Computed values

Ga5In3Se6S2 (space group P3m1, No. 156), -1% biaxial strain parallel to (0001) by rev-vdW-DF2 => average volume per atom 25.6 Å3/atom
Ti2PbBaO6 (space group I4mm, No. 107), -0.8% biaxial strain parallel to (001) by PET-OMat-S+D3(BJ) (machine-learned potential) => average volume per atom 13.0 Å3/atom